r²SCAN+U run on Na5Mo2F13 (C2/m) finished: hole mass (along b) = 7.5 m_e